First-principles data

| crystal | space group | system | experiment | method | result |
|---|---|---|---|---|---|
| Sc₆Pt₅ | Immm | - | - | DFT-r2SCAN | bare Drude plasma energy 3.72 eV; lowest bare plasma energy over all polarisations 2.65 eV; ħω of the lowest plasmon 12.01 eV; −Re(ε)/Im(ε) at a wavelength of 633 nm 0.72; solar absorptance at zero transmittance 40 %; daylight transmittance of a 10 nm film 49 % |
| ZrSi₂ | Cmmm | - | ZrSi2 (C49, Cmcm): formation enthalpy -159 kJ/mol (298 K) | DFT-r2SCAN | enthalpy of formation -0.56 eV per atom |
| HfIr3Zn2 | Cmmm | - | - | DFT-r2SCAN | ρλ figure of merit along the worst transport axis 21.5 ×10⁻¹⁶ Ω m² |
| CsLi₂P | R-3m | - | - | r²SCAN+rVV10 | CBM effective mass 0.32 m₀ |
| BaCaAuSi₃ | Fmmm | - | - | DFT-r2SCAN | density of states at the Fermi level 0.14 per eV per atom |
| LiTaTeO₆ | R3 | - | - | DFT-r2SCAN | Ta quadrupolar coupling constant CQ (absolute value) 7.71 MHz; highest zero-field quadrupole resonance frequency of the Ta nuclei 1.65 MHz; main component Vzz of the EFG tensor at Te -1.56 ×10²¹ V/m²; Te quadrupolar asymmetry parameter ηQ 0.00 |
| VWMoCr | F-43m | - | - | DFT-r2SCAN | V 3d orbital occupancy per atom 3.8; occupied V 3d band center relative to the Fermi level -1.67 eV; W 5d orbital occupancy per atom 4.9; occupied W 5d band center relative to the Fermi level -2.59 eV; Mo 4d orbital occupancy per atom 5.4; occupied Mo 4d band center relative to the Fermi level -2.48 eV |
| Ag5Al | P2/m | - | - | DFT-r2SCAN | real permittivity ε′ at 633 nm -18; imaginary part of the dielectric constant at a wavelength of 633 nm 8.1 |
| ZnHfN₂ | I4₁/amd | - | - | r²SCAN shifted to the HSE06 gap | long-wavelength index of refraction 2.77; optical permittivity ε_opt 7.69; refractive index at 589 nm 2.93; Δn (long-wavelength limit) 0.050; Δn at 589 nm 0.048; energy at which direct absorption first reaches 1 per micrometre 2.97 eV |
| Mg2Au | P-62m | - | - | DFT-r2SCAN | rigidity modulus 22.6 GPa; E-modulus 60.9 GPa; lateral contraction ratio ν 0.35; crystal density 6.98 g/cm3; bulk modulus of elasticity 64.8 GPa; Ranganathan–Ostoja-Starzewski anisotropy index 4.8 |
| ordered ZnIn₀.₅Ga₂.₅ | Immm | - | - | DFT-r2SCAN | Zn 3d orbital occupancy per atom 9.9; occupied Zn 3d band center relative to the Fermi level -7.97 eV; In 5s orbital occupancy per atom 1.5; occupied In 5s band center relative to the Fermi level -4.20 eV; In 5p orbital occupancy per atom 1.6; occupied In 5p band center relative to the Fermi level -3.81 eV |
| RbPaWO₆ | Imma | - | - | DFT-r2SCAN | E(VB) − E(VB−1) 0.06 eV |
| Pr₂Rh₃Ge | R-3m | - | - | DFT-r2SCAN | main component Vzz of the EFG tensor at Rh 7.90 ×10²¹ V/m²; Rh quadrupolar asymmetry parameter ηQ 0.63; main component Vzz of the EFG tensor at Ge -3.89 ×10²¹ V/m²; Ge quadrupolar asymmetry parameter ηQ 0.00; Ge quadrupolar coupling constant CQ (absolute value) 18.4 MHz; highest zero-field quadrupole resonance frequency of the Ge nuclei 3.07 MHz |
| ScZrCoGe2 | C2/m | - | - | DFT-r2SCAN | ρλ figure of merit along the worst transport axis 43.4 ×10⁻¹⁶ Ω m² |
| Hf₃Fe₂Co₇ | R-3m | - | - | DFT-r2SCAN | net spin moment 1.09 Bohr magnetons per atom |
| Hg₂SICl | C2/m | - | - | r²SCAN+rVV10 | electron m* (∥ b) 0.23 m₀; me* (16° from a*) 0.26 m₀; effective mass mn* for electrons 16° away from the c axis 0.44 m₀ |
| La₂Zr₂O₅Se₂ | I4/mmm | - | - | DFT-r2SCAN | mean net atomic charge of La from Bader analysis 1.98 e; mean net atomic charge of Zr from Bader analysis 2.63 e; mean net atomic charge of O from Bader analysis -1.35 e; mean net atomic charge of Se from Bader analysis -1.23 e |
| ZrAsP | P4/nmm | - | - | DFT-r2SCAN | absorption cross section per unit volume of a small sphere in water from 400 to 700 nm 11 μm²/μm³; absorption cross section per unit volume of a small sphere in water from 700 to 1350 nm 4.9 μm²/μm³ |
| CuAu | I41/amd | - | CuAu (CuAu I, P4/mmm): formation enthalpy -17.9 kJ/mol (298 K) | DFT-r2SCAN | enthalpy of formation -0.03 eV per atom |
| Cu₆GeMoS₈ | F-43m | - | - | DFT-r2SCAN | energy above the ground-state hull 47 meV per atom; cohesive energy per atom 3.98 eV per atom; crystal density 4.62 g/cm3 |
| ordered Ga₀.₂₅Al₁.₇₅O₃ | R-3 | - | - | DFT-r2SCAN | mean net atomic charge of Ga from Bader analysis 2.01 e; mean net atomic charge of Al from Bader analysis 2.59 e; mean net atomic charge of O from Bader analysis -1.68 e |
| Y₂MnRh₃ | R-3m | - | - | DFT-r2SCAN | plasma energy 2.69 eV; root mean square (RMS) electron velocity on the Fermi surface 3.10 ×10⁵ m/s; figure of merit ρ0λ 23.3 ×10⁻¹⁶ Ω m²; lowest plasma frequency ωp 2.61 eV; max. plasma freq. 2.72 eV; electrical resistivity times electron mean free path (ρ·λ) for transport along the best axis 23.0 ×10⁻¹⁶ Ω m² |
| SrGa₂(SeO₃)₄ | P-1 | - | - | DFT-r2SCAN | hole eff. mass (3° from [1−10]) 5.3 m₀; hole eff. mass (13° from [111]) 16 m₀; hole eff. mass (24° from [11−1]) 46 m₀ |
| Sr2MnTiO6 | P4/mmm | - | - | DFT-HSE06 | calculated electronic band gap 2.34 eV |
| YbMg₂RuH₈ | P-3m1 | - | - | r²SCAN shifted to the HSE06 gap | calculated absorption onset energy minus bandgap 0.25 eV; energy at which direct absorption first reaches 10 per micrometre 2.25 eV; α_dir(589 nm) 0.00 per μm; ideal PCE at 0.5 μm absorber thickness (direct transitions only) 16.2 % |
| Y2Fe3Ir2B4 | Fmmm | 193Ir Mössbauer spectrum | - | DFT-r2SCAN | δIS (Ir, rel. to Ir metal) 0.28 mm/s |
| Ca₂Al₅ | C2/m | - | - | DFT-r2SCAN | rigidity modulus 38.9 GPa; E-modulus 94.7 GPa; lateral contraction ratio ν 0.22; crystal density 2.36 g/cm3; bulk modulus of elasticity 55.3 GPa; Ranganathan–Ostoja-Starzewski anisotropy index 0.25 |
| Zn₃Mn₂O₇ | Cmc2₁ | - | - | r²SCAN+U | μ_Mn 2.67 Bohr magnetons |
| CaLa₅Te₆ | C2/m | - | - | r²SCAN+rVV10 | DOS at EF with SOC 0.54 per eV per atom |
| C₆H₁₃Cl₂NO₂PtS | P-1 | - | - | r²SCAN+rVV10 | calculated lowest direct energy gap with spin–orbit effects 3.41 eV |
| Nb₅Pd₄Si₄ | I4/m | - | - | DFT-r2SCAN | Fermi-level DOS projected onto Nb 4d orbitals (per eV per Nb atom) 1.06; Fermi-level DOS projected onto Pd 4d orbitals (per eV per Pd atom) 0.46; Fermi-level DOS projected onto Si 3p orbitals (per eV per Si atom) 0.26 |
| LaAgAsF | P4/nmm | - | - | DFT-r2SCAN | enthalpy of formation -2.11 eV per atom |